Simulation summary

Q: What does r2SCAN+rVV10 give for C<sub>10</sub>H<sub>8</sub>N<sub>6</sub>Se<sub>2</sub>Zn (space group Cmce, orthorhombic)?
A: The zinc electric field gradient (V<sub>zz</sub>) is -5.68 ×10²¹ V/m², the Zn-site field-gradient asymmetry parameter is 0.08, the Zn NQCC (absolute value) is 16.8 MHz, the highest ν<sub>NQR</sub>(Zn) is 5.02 MHz, the selenium electric field gradient (V<sub>zz</sub>) is 53.5 ×10²¹ V/m² and the Se-site field-gradient asymmetry parameter is 0.02.